With r2SCAN, we obtain for monoclinic CoAsTe (P2₁/c, monoclinic) an absolute value of eQV_zz/h at the arsenic nucleus of 160 MHz, a highest zero-field quadrupole resonance frequency of the As nuclei of 79.8 MHz, an EFG tensor eigenvalue V_zz for Te of 17.9 ×10²¹ V/m² and an asymmetry parameter η of the Te EFG tensor of 0.80.
Calculations on trigonal SnScCsI₆ (P312, trigonal) with r2SCAN+rVV10 yield an absolute value of eQV_zz/h at the iodine nucleus of 358 MHz and a highest zero-field quadrupole resonance frequency of the I nuclei of 105 MHz.
With r2SCAN, we obtain for monoclinic Ga₆Zn₂Mg (C2/c, monoclinic) an absolute value of eQV_zz/h at the zinc nucleus of 13.8 MHz and a highest zero-field quadrupole resonance frequency of the Zn nuclei of 3.89 MHz.
With r2SCAN, we obtain for rhombohedral Zn₃NiMg₂ (R3̄m, rhombohedral) an absolute value of eQV_zz/h at the zinc nucleus of 17.8 MHz and a highest zero-field quadrupole resonance frequency of the Zn nuclei of 5.30 MHz.
Calculations on orthorhombic CuCoTi (Cmcm, orthorhombic) with r2SCAN yield an absolute value of eQV_zz/h at the cobalt nucleus of 36.4 MHz, a highest zero-field quadrupole resonance frequency of the Co nuclei of 7.71 MHz, an EFG tensor eigenvalue V_zz for Cu of 0.44 ×10²¹ V/m², an asymmetry parameter η of the Cu EFG tensor of 0.57, an absolute value of eQV_zz/h at the copper nucleus of 2.33 MHz and a highest zero-field quadrupole resonance frequency of the Cu nuclei of 1.22 MHz.
With r2SCAN+rVV10, we obtain for monoclinic AuRbBrCl₂ (C2/m, monoclinic) an absolute value of eQV_zz/h at the bromine nucleus of 283 MHz, a highest zero-field quadrupole resonance frequency of the Br nuclei of 141 MHz, an EFG tensor eigenvalue V_zz for Cl of 26.3 ×10²¹ V/m², an asymmetry parameter η of the Cl EFG tensor of 0.09, an absolute value of eQV_zz/h at the chlorine nucleus of 52.0 MHz and a highest zero-field quadrupole resonance frequency of the Cl nuclei of 26.0 MHz.
With r2SCAN, we obtain for Ag2ZnAl (Pmm2) an absolute value of eQV_zz/h at the aluminum nucleus of 5.47 MHz and a highest zero-field quadrupole resonance frequency of the Al nuclei of 1.64 MHz.
With r2SCAN, we obtain for Ca4GaBi (C2/c) an absolute value of eQV_zz/h at the bismuth nucleus of 178 MHz and a highest zero-field quadrupole resonance frequency of the Bi nuclei of 29.1 MHz.
Calculations on trigonal KCs₂I₃ (P3̄m1, trigonal) with r2SCAN+rVV10 yield an absolute value of eQV_zz/h at the potassium nucleus of 0.794 MHz and a highest zero-field quadrupole resonance frequency of the K nuclei of 0.397 MHz.
With r2SCAN+rVV10, we obtain for trigonal BiCl₃ (P3̄1m, trigonal) an absolute value of eQV_zz/h at the chlorine nucleus of 20.6 MHz and a highest zero-field quadrupole resonance frequency of the Cl nuclei of 10.3 MHz.
Calculations on rhombohedral SnZnIrSr (R3m, rhombohedral) with r2SCAN yield an absolute value of eQV_zz/h at the zinc nucleus of 32.1 MHz, a highest zero-field quadrupole resonance frequency of the Zn nuclei of 9.63 MHz, an EFG tensor eigenvalue V_zz for Sn of 2.76 ×10²¹ V/m² and an asymmetry parameter η of the Sn EFG tensor of 0.00.
With r2SCAN+rVV10, we obtain for monoclinic TaBiF₈ (P2₁/m, monoclinic) an absolute value of eQV_zz/h at the tantalum nucleus of 249 MHz and a highest zero-field quadrupole resonance frequency of the Ta nuclei of 49.8 MHz.
Calculations on rhombohedral VKCs₂F₆ (R3̄m, rhombohedral) with r2SCAN+U yield an absolute value of eQV_zz/h at the potassium nucleus of 0.081 MHz, a highest zero-field quadrupole resonance frequency of the K nuclei of 0.041 MHz, an EFG tensor eigenvalue V_zz for V of 8.51 ×10²¹ V/m², an asymmetry parameter η of the V EFG tensor of 0.00, an absolute value of eQV_zz/h at the vanadium nucleus of 10.7 MHz and a highest zero-field quadrupole resonance frequency of the V nuclei of 2.29 MHz.
Calculations on alpha-V₂CoO₆ with r2SCAN+U yield an absolute value of eQV_zz/h at the vanadium nucleus of 7.01 MHz and a highest zero-field quadrupole resonance frequency of the V nuclei of 1.47 MHz.
Calculations on orthorhombic ZnCo (Pmma, orthorhombic) with r2SCAN yield an absolute value of eQV_zz/h at the zinc nucleus of 6.29 MHz and a highest zero-field quadrupole resonance frequency of the Zn nuclei of 1.69 MHz.
With r2SCAN, we obtain for Sc2PdIn8 (P4/mmm) an absolute value of eQV_zz/h at the palladium nucleus of 10.9 MHz and a highest zero-field quadrupole resonance frequency of the Pd nuclei of 3.26 MHz.
Calculations on monoclinic MgCl₂·12H₂O (P2₁/c, monoclinic) with r2SCAN+rVV10 yield an absolute value of eQV_zz/h at the chlorine nucleus of 2.37 MHz and a highest zero-field quadrupole resonance frequency of the Cl nuclei of 1.34 MHz.
Calculations on monoclinic CuMnSe₂O₈ (C2/m, monoclinic) with r2SCAN+U yield an absolute value of eQV_zz/h at the manganese nucleus of 40.7 MHz, a highest zero-field quadrupole resonance frequency of the Mn nuclei of 11.1 MHz, an EFG tensor eigenvalue V_zz for Se of -5.96 ×10²¹ V/m² and an asymmetry parameter η of the Se EFG tensor of 0.31.
With r2SCAN+rVV10, we obtain for monoclinic RbSH (P2₁/m, monoclinic) an absolute value of eQV_zz/h at the hydrogen nucleus of 0.158 MHz, a highest zero-field quadrupole resonance frequency of the H nuclei of 0.119 MHz, an EFG tensor eigenvalue V_zz for S of 19.7 ×10²¹ V/m², an asymmetry parameter η of the S EFG tensor of 0.00, an absolute value of eQV_zz/h at the sulfur nucleus of 33.0 MHz and a highest zero-field quadrupole resonance frequency of the S nuclei of 16.5 MHz.
Calculations on orthorhombic ZnCaKF₆ (Imma, orthorhombic) with r2SCAN yield an absolute value of eQV_zz/h at the calcium nucleus of 4.63 MHz, a highest zero-field quadrupole resonance frequency of the Ca nuclei of 0.991 MHz, an EFG tensor eigenvalue V_zz for Zn of -8.02 ×10²¹ V/m², an asymmetry parameter η of the Zn EFG tensor of 0.02, an absolute value of eQV_zz/h at the zinc nucleus of 23.7 MHz and a highest zero-field quadrupole resonance frequency of the Zn nuclei of 7.10 MHz.
Calculations on TiTaMoGa (P4mm) with r2SCAN yield an absolute value of eQV_zz/h at the tantalum nucleus of 298 MHz, a highest zero-field quadrupole resonance frequency of the Ta nuclei of 63.9 MHz, an EFG tensor eigenvalue V_zz for Mo of 7.25 ×10²¹ V/m², an asymmetry parameter η of the Mo EFG tensor of 0.00, an absolute value of eQV_zz/h at the molybdenum nucleus of 3.86 MHz and a highest zero-field quadrupole resonance frequency of the Mo nuclei of 1.16 MHz.
With r2SCAN+rVV10, we obtain for hexagonal Ba₃AsN (P6₃/mmc, hexagonal) an absolute value of eQV_zz/h at the arsenic nucleus of 21.9 MHz, a highest zero-field quadrupole resonance frequency of the As nuclei of 11.0 MHz, an EFG tensor eigenvalue V_zz for N of -0.59 ×10²¹ V/m², an asymmetry parameter η of the N EFG tensor of 0.00, an absolute value of eQV_zz/h at the nitrogen nucleus of 0.290 MHz and a highest zero-field quadrupole resonance frequency of the N nuclei of 0.217 MHz.
Calculations on monoclinic CuSrKBr₄ (P2₁/m, monoclinic) with r2SCAN+rVV10 yield an absolute value of eQV_zz/h at the strontium nucleus of 33.2 MHz, a highest zero-field quadrupole resonance frequency of the Sr nuclei of 5.37 MHz, an EFG tensor eigenvalue V_zz for Cu of -0.56 ×10²¹ V/m², an asymmetry parameter η of the Cu EFG tensor of 0.05, an absolute value of eQV_zz/h at the copper nucleus of 2.97 MHz and a highest zero-field quadrupole resonance frequency of the Cu nuclei of 1.48 MHz.
Calculations on hexagonal In₃Ir₂Hf₃ (P6̄2m, hexagonal) with r2SCAN yield an absolute value of eQV_zz/h at the indium nucleus of 162 MHz and a highest zero-field quadrupole resonance frequency of the In nuclei of 26.9 MHz.
Calculations on GeSb2Te4 (Pbam) with r2SCAN+rVV10 yield an absolute value of eQV_zz/h at the antimony nucleus of 240 MHz and a highest zero-field quadrupole resonance frequency of the Sb nuclei of 71.7 MHz.
With r2SCAN, we obtain for orthorhombic NiCrV₆ (Cmmm, orthorhombic) an absolute value of eQV_zz/h at the nickel nucleus of 7.94 MHz and a highest zero-field quadrupole resonance frequency of the Ni nuclei of 4.17 MHz.
Calculations on CsLiMnI4 (P21/m) with r2SCAN+U+rVV10 yield an absolute value of eQV_zz/h at the lithium nucleus of 0.018 MHz, a highest zero-field quadrupole resonance frequency of the Li nuclei of 0.010 MHz, an EFG tensor eigenvalue V_zz for Mn of 1.97 ×10²¹ V/m², an asymmetry parameter η of the Mn EFG tensor of 0.56, an absolute value of eQV_zz/h at the manganese nucleus of 15.7 MHz and a highest zero-field quadrupole resonance frequency of the Mn nuclei of 4.48 MHz.
Calculations on C24H22N2O22V2 (P-1) with r2SCAN+rVV10 yield an absolute value of eQV_zz/h at the vanadium nucleus of 9.70 MHz and a highest zero-field quadrupole resonance frequency of the V nuclei of 2.08 MHz.
With r2SCAN, we obtain for orthorhombic Ga₄Zn₃Mg₂ (Fmmm, orthorhombic) an absolute value of eQV_zz/h at the gallium nucleus of 11.4 MHz and a highest zero-field quadrupole resonance frequency of the Ga nuclei of 6.20 MHz.
Calculations on hexagonal NiCa₆N₅ (P6₃/mcm, hexagonal) with r2SCAN yield an absolute value of eQV_zz/h at the nickel nucleus of 67.7 MHz and a highest zero-field quadrupole resonance frequency of the Ni nuclei of 35.0 MHz.
Calculations on triclinic CoBaP₂O₇ (P1̄, triclinic) with r2SCAN+U yield an absolute value of eQV_zz/h at the cobalt nucleus of 89.8 MHz and a highest zero-field quadrupole resonance frequency of the Co nuclei of 18.2 MHz.
With r2SCAN+U, we obtain for triclinic Fe₃CuCs₂F₁₂ (P1̄, triclinic) an absolute value of eQV_zz/h at the copper nucleus of 116 MHz and a highest zero-field quadrupole resonance frequency of the Cu nuclei of 62.8 MHz.